DFT results

Task: estimate the r²SCAN+rVV10 result for K3CeHo2S6 (C2/m).
Answer: M_tot (excl. Ho 4f) 1 μB per formula unit and magnetic polarization J without the 4f moments of holmium 0.037 T